LAK on r2SCAN geometries gives a Ga atom (neighbours O at 1.83, 1.84, 1.84 and 1.91 Å; nearest metal Zn at 3.03 Å; 2.52 Å from the defect) at interstitial H (charge +1; as a hydroxyl; nearest metals Zn at 2.2 Å, Ga at 2.5 Å, Ga at 2.8 Å, Zn at 2.8 Å and In at 3.0 Å) in amorphous In-Ga-Zn oxide (In:Ga:Zn = 3:1:2) (remark: such values missed their lab check; a learned potential made the glass) a quadrupole coupling C_Q of ⁷¹Ga of -15.0 MHz and a field-gradient asymmetry η of 0.80.

r2SCAN+rVV10 gives H₂ adsorbed on low-cristobalite SiO₂(101) with a surface Si–CH₃ density of 4.9 nm⁻² (molecularly adsorbed at 0.61 per nm²) (remark: not checked against measurements) an adsorption energy (negative if bound) of -0.05 eV.

ωB97M-V//ωB97X-D3(BJ) predicts that the ionizing collision of an electron with a free AgF₂ molecule producing AgF + F⁺ + 2e (remark: not checked against measurements) has a thermochemical threshold energy at 0 K of 19.35 eV.

transition-state theory on HSE06-D3(BJ)//r2SCAN+rVV10 gives tricarbonyl(1,3-cyclohexadiene)ruthenium adsorbed on H-capped silicon (100)-(2×1) surface, one H on each atom of the dimers (in-plane cell area 1.18 nm²) (remark: not checked against measurements) a log10 of the rate constant of molecular desorption in s⁻¹ (150 °C) of 11.8 and a log10 of the rate constant of molecular desorption in s⁻¹ (250 °C) of 12.9.

r2SCAN+rVV10 gives one NH3 molecule in amorphous Si₂₈B₂₄N₅₄C₈H₁₀ cell representing SiBCN with 8 at.% H (guest at the saddle point, in the migration bottleneck of one glass model, centred 1.35 Å from the nearest atom before gas insertion, tightest contact N to H 1.63 Å) (remark: the glass is a bond-switching model; for the intact gas, which may also react with the glass; the gas only turns or shifts at the saddle; the barrier is only a lower bound for its path; a lower path may be missing) a Bader charge of the molecule of 0.04 e, a longest bond length in the molecule of 1.017 Å, a largest displacement of an atom of the glass of 0.38 Å and a strain energy of the glass of 0.51 eV.

r2SCAN-D4//ωB97X-D3(BJ) predicts that the gas-phase dissociative electron attachment e⁻ + MoO(NMe2)2 → Mo(NMe2)2 + O⁻ (remark: not checked against measurements) has a thermochemical threshold energy at 0 K of 5.30 eV.

detailed balance with unit sticking on rev-vdW-DF2 predicts that C₂H₂ adsorbed on the Ni/Si-terminated NiSi(111) surface (remark: this method missed its lab check on binding energies) has a log10 of the desorption rate constant in s⁻¹ (200 °C) of -11.8, a log10 of the desorption rate constant in s⁻¹ (300 °C) of -6.8 and a log10 of the desorption rate constant in s⁻¹ (400 °C) of -3.2.

harmonic transition-state theory on r2SCAN+rVV10//rev-vdW-DF2 gives the CH₃N(C)CH₃ + O → CH₃N(C)CH₂ + OH reaction with all species adsorbed on Ru(0001) (remark: the same calculation in rev-vdW-DF2 missed its lab check on barriers) a log10 of the forward rate constant in s⁻¹ (200 °C, per site at unit coverages) of -5.8, a log10 of the forward rate constant in s⁻¹ (300 °C, per site at unit coverages) of -2.4, a log10 of the forward rate constant in s⁻¹ (400 °C, per site at unit coverages) of -0.1 and a log10 of the backward rate constant in s⁻¹ (300 °C, per site at unit coverages) of 4.0.

harmonic transition-state theory on RPBE//rev-vdW-DF2 gives the decomposition of surface-bound CH₂CH to surface-bound C₂H₂ and hydrogen adatom on Ni(111) a log10 of the forward rate constant in s⁻¹ (200 °C) of 9.9, a log10 of the forward rate constant in s⁻¹ (300 °C) of 10.4, a log10 of the forward rate constant in s⁻¹ (400 °C) of 10.7 and a log10 of the backward rate constant in s⁻¹ (300 °C, per site at unit coverages) of 5.1.

r2SCAN+rVV10 predicts that a surface Cu atom (bonded to 9 Cu, and to O of the adsorbate; level with the adsorbate-free surface's top heavy atom) beside reacted POCl3 (split into Cl2OP (on Cu) and Cl (on Cu)) on adsorbate-free Cu (111) facet (θ = 1.14 nm⁻²) (remark: other products may be lower) has a shortest bond length Cu-Cu of 2.46 Å, a longest bond length Cu-Cu of 2.61 Å and a bond length Cu-O (to the adsorbate) of 2.07 Å.

G₀W₀@r2SCAN + r2SCAN relaxation energies gives Cu on Zn's site in wurtzite ZnO (P63mc) (remark: less sure for a partly filled d or f shell; a charge may not be stable; the host's gap may be too narrow; a doubtful quasiparticle; not converged with the cell's size; not checked against measurements) a transition level above valence band (0/-1) of 4.07 eV. When ZnO (P63mc) is measured, the defect level below the conduction band is 0.17 eV (for Cu, acceptor, approximate).

optB88-vdW//rev-vdW-DF2 predicts that HCN(a) → CH(a) + N(a) on the Al-terminated (100) face of RuAl (remark: not checked against measurements) has a reaction energy (each species adsorbed separately) of 0.32 eV.